Computed values

InSnZn<sub>2</sub> (No. 225) by AM05 → density of states N(E) averaged over approximately E<sub>F</sub> ± 0.2 eV 0.439 states/eV per atom
MgN<sub>4</sub>NiTh<sub>2</sub> (No. 25) by GGA-PBEsol → density of states N(E) averaged over approximately E<sub>F</sub> ± 0.2 eV 0.254 states/eV per atom, Hill shear modulus 33.70 GPa, isotropic Young's modulus in the Voigt–Reuss–Hill (VRH) scheme 91.79 GPa, ν (Hill average) 0.362, speed of sound (longitudinal, polycrystalline) 4.267 km/s, transverse acoustic velocity v<sub>T</sub> in polycrystalline form 1.984 km/s
MoSi2-type Au2Al (I4/mmm), +2% biaxial strain in the (110) plane by r²SCAN → density of states N(E) averaged over approximately E<sub>F</sub> ± 0.2 eV 0.217 states/eV per atom, mean carrier speed at the Fermi energy 12.44 10⁵ m/s, direction-averaged in-plane stress σ<sub>ip</sub> (positive for tension) 2.712 GPa
As<sub>3</sub>In<sub>4</sub>N (No. 38), biaxially strained by -2.25% in the (001) plane by GGA-PBEsol → density of states N(E) averaged over approximately E<sub>F</sub> ± 0.2 eV 0.150 states/eV per atom, strain energy 5.179 meV per atom, direction-averaged in-plane stress σ<sub>ip</sub> (positive for tension) -1.566 GPa
CaMgIn (I4/mmm) by GGA-PBEsol → density of states N(E) averaged over approximately E<sub>F</sub> ± 0.2 eV 0.676 states/eV per atom, intraband plasma frequency ω<sub>p</sub> (isotropic average) 4.747 eV, unscreened plasma energy in the basal plane 5.244 eV, Drude plasma energy ħω_p along the c axis 3.548 eV, direction-averaged ρλ 13.25 10⁻¹⁶ Ω m², ρ<sub>0λ</sub> within the basal plane 11.05 10⁻¹⁶ Ω m²
AuIn<sub>2</sub>Pt (No. 164) by rSCAN → density of states N(E) averaged over approximately E<sub>F</sub> ± 0.2 eV 0.370 states/eV per atom, mean carrier speed at the Fermi energy 9.968 10⁵ m/s
As<sub>4</sub>AuIn<sub>3</sub> (No. 121) by HSE → density of states N(E) averaged over approximately E<sub>F</sub> ± 0.2 eV 0.425 states/eV per atom, elastic stiffness constant C<sub>11</sub> 43.61 GPa, elastic stiffness constant C<sub>12</sub> 77.05 GPa, elastic stiffness constant C<sub>13</sub> 52.83 GPa, elastic stiffness constant C<sub>33</sub> 83.57 GPa, elastic stiffness constant C<sub>44</sub> 19.03 GPa
Sc3PdGa5 (P-62m) by r²SCAN → density of states N(E) averaged over approximately E<sub>F</sub> ± 0.2 eV 0.247 states/eV per atom
AuBi<sub>3</sub>In<sub>2</sub> (No. 8) by GGA-PBEsol → density of states N(E) averaged over approximately E<sub>F</sub> ± 0.2 eV 0.490 states/eV per atom
InNbRu<sub>2</sub> (No. 225) by GW (G₀W₀@PBEsol) → density of states N(E) averaged over approximately E<sub>F</sub> ± 0.2 eV 0.069 states/eV per atom
CaPt<sub>2</sub>Zr (No. 123) by AM05 (remark: doubtful) → density of states N(E) averaged over approximately E<sub>F</sub> ± 0.2 eV 0.562 states/eV per atom, mean carrier speed at the Fermi energy 5.146 10⁵ m/s
Zr6ZnSn (Pm-3) by SG4 → density of states N(E) averaged over approximately E<sub>F</sub> ± 0.2 eV 1.104 states/eV per atom
HfNb2N (P4/nmm), +1% biaxial strain in the (001) plane by r²SCAN (remark: doubtful: the average over energy may be far from the value at the Fermi level itself, and can even change the other way) → density of states N(E) averaged over approximately E<sub>F</sub> ± 0.2 eV 0.699 states/eV per atom
IrPdCuGa (F-43m), at 5 GPa by optPBE-vdW → density of states N(E) averaged over approximately E<sub>F</sub> ± 0.2 eV 0.358 states/eV per atom, mean carrier speed at the Fermi energy 5.623 10⁵ m/s
VPtGe (P21/m) by r²SCAN → density of states N(E) averaged over approximately E<sub>F</sub> ± 0.2 eV 0.491 states/eV per atom
Ti2BTe (R-3m), on the lattice of Hf2BTe by DFT-LDA → density of states N(E) averaged over approximately E<sub>F</sub> ± 0.2 eV 0.767 states/eV per atom, mean carrier speed at the Fermi energy 2.867 10⁵ m/s
AgCoV<sub>4</sub> (No. 123), same cell size and shape as Ti<sub>4</sub>CoAg by r²SCAN → density of states N(E) averaged over approximately E<sub>F</sub> ± 0.2 eV 0.968 states/eV per atom, spin polarization near E<sub>F</sub> 51.65 %, largest local spin magnetic moment μ<sub>spin</sub> 1.702 μ_B
GaIr<sub>4</sub>MgZn<sub>2</sub> (No. 123) by BLYP → density of states N(E) averaged over approximately E<sub>F</sub> ± 0.2 eV 0.564 states/eV per atom
CaGa4 (I4/mmm) by r²SCAN → density of states N(E) averaged over approximately E<sub>F</sub> ± 0.2 eV 0.179 states/eV per atom, intraband plasma frequency ω<sub>p</sub> (isotropic average) 5.057 eV, unscreened plasma energy in the basal plane 5.851 eV, Drude plasma energy ħω_p along the c axis 2.873 eV, direction-averaged ρλ 21.54 10⁻¹⁶ Ω m², ρ<sub>0λ</sub> within the basal plane 16.54 10⁻¹⁶ Ω m²
Ta2Ir (I4/mmm) by AM05 → density of states N(E) averaged over approximately E<sub>F</sub> ± 0.2 eV 0.812 states/eV per atom, mean carrier speed at the Fermi energy 5.328 10⁵ m/s
GaNi<sub>2</sub>Sc<sub>2</sub> (No. 71), same cell size and shape as Sc<sub>2</sub>Ni<sub>2</sub>Si by optB88-vdW (remark: doubtful: the average over energy may be far from the value at the Fermi level itself, and can even change the other way) → density of states N(E) averaged over approximately E<sub>F</sub> ± 0.2 eV 0.858 states/eV per atom
GdMn<sub>3</sub>Ti<sub>2</sub> (No. 123) by PBEsol+U (remark: not the ground state) → density of states N(E) averaged over approximately E<sub>F</sub> ± 0.2 eV 0.946 states/eV per atom, spin polarization near E<sub>F</sub> -51.40 %, largest local spin magnetic moment μ<sub>spin</sub> 6.913 μ_B
Ge<sub>4</sub>HfNi<sub>2</sub>V (No. 99), same cell size and shape as HfTiNi<sub>2</sub>Ge<sub>4</sub> by r²SCAN+rVV10 (remark: doubtful: the cells may be in different spin or electronic states, so their differences needn't come from the stated change) → density of states N(E) averaged over approximately E<sub>F</sub> ± 0.2 eV 0.526 states/eV per atom
Nb<sub>2</sub>Pt (No. 129) by MS-PBEl → density of states N(E) averaged over approximately E<sub>F</sub> ± 0.2 eV 0.792 states/eV per atom
NbRuTaW (No. 99) by r²SCAN+SOC → density of states N(E) averaged over approximately E<sub>F</sub> ± 0.2 eV 0.390 states/eV per atom, mean carrier speed at the Fermi energy 3.761 10⁵ m/s
Cu<sub>3</sub>S<sub>4</sub>Sb (No. 215), under uniaxial strain of -1.2% in the [111] direction by GGA-PBEsol → density of states N(E) averaged over approximately E<sub>F</sub> ± 0.2 eV 0.283 states/eV per atom, strain energy 0.705 meV per atom, uniaxial stress (tension positive) -1.010 GPa
MoN (molybdenum mononitride) (No. 194), (11-20)-plane biaxial strain: +2.4%, cell clamped out of plane by r²SCAN+SOC → density of states N(E) averaged over approximately E<sub>F</sub> ± 0.2 eV 0.379 states/eV per atom, strain energy 31.23 meV per atom, direction-averaged in-plane stress σ<sub>ip</sub> (positive for tension) 19.66 GPa
InLu<sub>2</sub>S (No. 166) by optB88-vdW → density of states N(E) averaged over approximately E<sub>F</sub> ± 0.2 eV 0.424 states/eV per atom, mean carrier speed at the Fermi energy 5.246 10⁵ m/s
Mo2AsP (Pmc21) by mBEEF → density of states N(E) averaged over approximately E<sub>F</sub> ± 0.2 eV 0.459 states/eV per atom
hexagonal iron germanide (No. 191), under uniaxial strain of -3.6% in the [1-100] direction by r²SCAN+rVV10 → density of states N(E) averaged over approximately E<sub>F</sub> ± 0.2 eV 0.550 states/eV per atom, spin polarization near E<sub>F</sub> -0.29 %, largest local spin magnetic moment μ<sub>spin</sub> 2.327 μ_B, strain energy 14.01 meV per atom, uniaxial stress (tension positive) -8.428 GPa; vs experiment: unstrained FeGe (hexagonal, P6/mmm): ordered moment 1.67 μB (for Fe, 4.2 K)
Sc2NiAl (Pmm2) by r²SCAN → density of states N(E) averaged over approximately E<sub>F</sub> ± 0.2 eV 0.454 states/eV per atom, mean carrier speed at the Fermi energy 3.899 10⁵ m/s
W4Rh (I4/m), on the lattice of W4Ag by r²SCAN+SOC → density of states N(E) averaged over approximately E<sub>F</sub> ± 0.2 eV 0.993 states/eV per atom